Simulation summary

r2SCAN gives Ni<sub>6</sub>Ge<sub>2</sub>Si [#189] a formation energy from the elements of -0.36 eV/atom.